Simulation summary

Compound  Theory  Remark  Longitudinal speed of sound [km/s]  Transverse speed of sound [km/s]  Debye temperature [K]  expt.
hcp Zn  vdW-DF2  it relaxed far from the starting structure  2.86  1.56  163  longitudinal speed of sound 4187 m/s (293 K, rolled), transverse speed of sound 2.41 km/s (293 K, isotropic solid), Debye temperature 235 K (calorimetric, heat capacity Debye fit)